With transition-state theory on rev-vdW-DF2//r2SCAN+rVV10, we obtain for the etch step (*O)2Si(OH)2 + HF(g) + HF(g) → (*O)2SiF(OH) + HF(g) + H2O(g) (HF replacing OH, with a second HF as the proton's relay) on OH-covered amorphous SiO2 (4.1 nm⁻²) (starting geometry around one Si atom: Si-O bonds of 1.60, 1.63, 1.64 and 1.64 Å, in a cell of 1.45 nm²) (remark: r2SCAN+rVV10 missed its lab check on barriers; a higher saddle may lie on the way; one patch of a glass that a learned potential made; one site of one small amorphous model; the products lie above the transition state; the surface is metastable, as it has a lower form) a log10 of the first-order rate constant in s⁻¹ for reaction of the adsorbed reactant at 25 °C of -0.5, a log10 of the first-order rate constant in s⁻¹ for reaction of the adsorbed reactant at 250 °C of 4.8 and a log10 of the first-order rate constant in s⁻¹ for reaction of the adsorbed reactant at 600 °C of 7.6. With transition-state theory on r2SCAN+rVV10, we obtain for the etch step (*Si)2(*SiH)Si• + Cl2(g) → (*Si)2(*SiH)SiCl + Cl(g) (the dangling bond taking Cl from Cl2) on H-terminated Si(100)-(2×1) (one H per dimer atom) (cell area 1.18 nm²) (remark: this method missed its lab check on barriers; semilocal DFT tends to lower or remove radicals' barriers) a base-10 logarithm of the first-order rate constant in s⁻¹ for reaction of the adsorbed reactant at 25 °C of 10.4, a base-10 logarithm of the first-order rate constant in s⁻¹ for reaction of the adsorbed reactant at 250 °C of 11.1 and a base-10 logarithm of the first-order rate constant in s⁻¹ for reaction of the adsorbed reactant at 600 °C of 11.6. Calculations on the etch step (*N)2(*NH)Si(SH) + HF(g) + H2O(g) → (*N)2SiF(SH) + *NH2 + H2O(g) (HF breaking the Si-N back bond (to *NH), with H2O as the proton's relay) on β-Si3N4(0001) with NH2 and NH coverages of 6.0 and 6.0 nm⁻² (cell area 1.50 nm²) with transition-state theory on RPBE//r2SCAN+rVV10 (remark: r2SCAN+rVV10 missed its lab check on barriers; a higher saddle may lie on the way; a proton is already shared or passed in the adsorbed state; the path runs on past a lower adduct) yield a base-10 logarithm of the first-order rate constant in s⁻¹ for reaction of the adsorbed reactant at 25 °C of -30.0, a base-10 logarithm of the first-order rate constant in s⁻¹ for reaction of the adsorbed reactant at 250 °C of -11.7 and a base-10 logarithm of the first-order rate constant in s⁻¹ for reaction of the adsorbed reactant at 600 °C of -2.0.